DFT results

La7YAg8O16 (space group P-1) | r2SCANh | calculated VBM–CBM gap 3.98 eV
Mn3WO6 (space group R-3) | DFT-HSE06 | calculated VBM–CBM gap 2.75 eV
Lu12OsTa3O28 (space group C2) | DFT-HSE06 | calculated VBM–CBM gap 2.73 eV
LiAgO (space group I4/mmm) | DFT-r2SCAN | calculated VBM–CBM gap 1.50 eV